Computed values

adsorbed BOC(CH3)(CHC(CH3)(O)) on Rh(211) | rev-vdW-DF2 (remark: this method missed its lab check) | reaction energy of formation from gaseous BH3, H2O, CH4 and H2: 1.00 eV
Ta4N3 in No. 139, neutral Ta vacancy, ordered alloy, rich limits from the elemental phases or the onset of spontaneous vacancy formation, competing phases neglected | PBEsol on r2SCAN geometries (remark: not checked against measurements) | formation energy under Ta-rich conditions: 1.01 eV | formation energy under N-rich conditions: 0.00 eV
SiF* on Ir(111) | optB88-vdW//rev-vdW-DF2 (remark: the same calculation in rev-vdW-DF2 missed its lab check) | formation energy relative to HF(g), SiH4(g) and H2(g): -3.24 eV
single Cl-for-O substitution in an amorphous oxide with cation composition In:Ga:Zn = 1:3:2, O site with Ga–O = 1.82 Å and Zn–O = 1.99, 2.00, 2.02 Å before defect formation, EF = E_CBM, chemical potentials from ½Cl2 and ½O2 | HISS (remark: a learned potential made the glass; not checked against measurements; one site in one model) | E_f (q = +1): 3.16 eV
atomic H adsorbed on Ru(0001) precovered with 2.5 (EtCp) per nm², 1.59 nm² cell | r2SCAN+rVV10//rev-vdW-DF2 (remark: the same calculation in rev-vdW-DF2 missed its lab check on clean surfaces) | formation energy E_f with respect to gaseous H2: -0.64 eV
CH2 adsorbed on Hf/N-terminated HfN(100) | rev-vdW-DF2 (remark: this method missed its lab check; the program warned about an electronic state) | formation energy relative to CH4(g) and H2(g): 1.08 eV
RuH(PF3)4/RuAl(100) (Al-terminated) | optB88-vdW//rev-vdW-DF2 (remark: the same calculation in rev-vdW-DF2 missed its lab check; some starts fell apart, so it may be short-lived) | reaction energy to form it from solid ruthenium and gaseous HF, PH3 and H2: -10.04 eV
F on O's site in amorphous In-Ga oxide (In:Ga = 2:1), at an O site originally bonded to Ga at 1.83 Å, In at 2.03 Å, In at 2.11 Å, Fermi level at the conduction band minimum, against ½F2 and ½O2 | r2SCAN (remark: a learned potential made the glass; not checked against measurements; one site in one model; in a larger cell the conduction band may take its electrons; the ion has left its site, so it's more like an interstitial near a neutral vacancy) | E_f (q = -1): 1.16 eV
CH3NCH adsorbed on Mo(110) | r2SCAN+rVV10//rev-vdW-DF2 (remark: the same calculation in rev-vdW-DF2 missed its lab check) | formation energy relative to CH4(g), NH3(g) and H2(g): 0.63 eV
surface-bound MoO(HCl)(NH2)Cl3 on (001)-oriented, Mo/N-terminated beta-phase Mo2N | RPBE//rev-vdW-DF2 (remark: the same calculation in rev-vdW-DF2 missed its lab check; some starts fell apart, so it may be short-lived) | energy of formation from Mo(s), HCl(g), NH3(g), H2O(g) and H2(g): -2.44 eV
O_i defect in amorphous In-Zn oxide, cation ratio In:Zn = 2:1, at a site where it rests at charge 0 as a peroxide ion, with O bonded to Zn at 1.96 Å, In at 2.20 Å, In at 2.56 Å, and O bonded to Zn at 2.03 Å, In at 2.23 Å, Fermi level at the conduction band minimum, against ½O2 | DD-PBE0 (remark: a learned potential made the glass; not checked against measurements, and a related check on crystals missed; one site in one model) | E_f (q = 0): 0.58 eV | E_f (q = -2): -0.81 eV
CH3C(CH3)NCH adsorbed on Ni/Si-terminated NiSi(111) | r2SCAN+rVV10//rev-vdW-DF2 (remark: the same calculation in rev-vdW-DF2 missed its lab check) | formation energy relative to CH4(g), NH3(g) and H2(g): 3.22 eV